Computed values

Q: What does r2SCAN+rVV10 give for RbSH (space group P21/m)?
A: The average volume per atom is 25.6 Å^3/atom.

Task: estimate the r2SCAN+rVV10 result for Bi2MgS4 (space group Fd-3m).
Answer: avg. Bader vol. (Bi) 21.3 Å^3, avg. Bader vol. (Mg) 6.8 Å^3 and avg. Bader vol. (S) 32.9 Å^3

Task: estimate the r2SCAN result for Pd3Pb2Te2 (space group Pmmn).
Answer: nearest-neighbour Pd–Te distance 2.62 angstrom and nearest-neighbour Pd–Pb distance 2.91 angstrom

Q: What does r2SCAN+rVV10 give for As2Ca6I3P (space group C2/m)?
A: The electron DOS effective mass is 1.1 m0, the CB effective density of states at room temperature is 3e+19 per cm³, the E_CB2 − E_CB1 is 0.49 eV, the hole mass is 1.8 m0, the valence band DOS mass is 2.6 m0 and the effective density of states in the valence band at room temperature is 1.1e+20 per cm³.

Q: What does r2SCAN give for In3IrY8 (space group P63mc)?
A: The zz component of the In electric-field-gradient tensor in its principal axis system is 5.94 ×10²¹ V/m², the In quadrupolar asymmetry parameter ηQ is 0.79, the absolute value of eQV_zz/h at the indium nucleus is 111 MHz and the position of the highest-frequency peak in the indium NQR spectrum is 17.5 MHz.

Q: What does r2SCAN give for CoHfLa (space group P4/nmm)?
A: The zz component of the La electric-field-gradient tensor in its principal axis system is 9.26 ×10²¹ V/m², the La quadrupolar asymmetry parameter ηQ is 0.00, the absolute value of eQV_zz/h at the lanthanum nucleus is 46.1 MHz, the position of the highest-frequency peak in the lanthanum NQR spectrum is 9.88 MHz, the zz component of the Hf electric-field-gradient tensor in its principal axis system is 16.3 ×10²¹ V/m² and the Hf quadrupolar asymmetry parameter ηQ is 0.00.

Q: What does r2SCAN give for B4OsTm (space group Pbam)?
A: The imaginary part of the interband dielectric function at 0.5 eV is 34, the imaginary part of the interband dielectric function at 0.75 eV is 24, the imaginary part of the interband dielectric function at 1 eV is 18, the imaginary part of the interband dielectric function at 1.25 eV is 17, the imaginary part of the interband dielectric function at 1.5 eV is 14 and the imaginary part of the interband dielectric function at 2 eV is 11.

Task: estimate the r2SCAN+rVV10 result for Cl2Cu2FrI (space group P21/m).
Answer: occupation n_3d per Cu atom 9.8, centre of gravity of the occupied Cu 3d states with respect to the top of the valence band -1.24 eV, occupation n_5p per I atom 5.4, centre of gravity of the occupied I 5p states with respect to the top of the valence band -3.49 eV, occupation n_3p per Cl atom 5.7 and centre of gravity of the occupied Cl 3p states with respect to the top of the valence band -3.64 eV